formula; space group; system; method; computed bandgap energy [eV]; experiment
LuAuSSe; C2/m, No. 12; -; N12-SX; 1.76; -
Pb2CdBr6; P-31m, No. 162; -1% uniaxial strain parallel to [11-20]; HSE06; 3.63; -
BiCl5; P6_3/mmc, No. 194; -; PBE0; 2.51; -
A15 V3Al; -; +0.5% isotropic strain within the (001) plane; r2SCAN; 0.00; unstrained V3Al (A15, Pm-3n): band gap = 0 eV (a metal, no gap)
GeSi4C2; R3m, No. 160; +0.5% isotropic strain within the (0001) plane; HSE06; 0.00; -
CS2; P42/mnm; at 3 GPa; HSE06; 2.87; -
Ti12Cu3Ni; I4/mmm; +1% uniaxial strain along [110]; HSE06; 0.00; -
Ni2AuAl; F-43m, No. 216; lattice fixed to that of Ni2AuSn; PBEsol; 0.00; -